Simulation summary

Rh$_3$Fr$_2$Se$_4$ [Fmmm, no. 69]
functional: r²SCAN+rVV10
Rh 4d orbital occupancy per atom: 8.1
occupied Rh 4d band center relative to the valence band maximum: -2.09 eV
Se 4p orbital occupancy per atom: 4.5
occupied Se 4p band center relative to the valence band maximum: -3.22 eV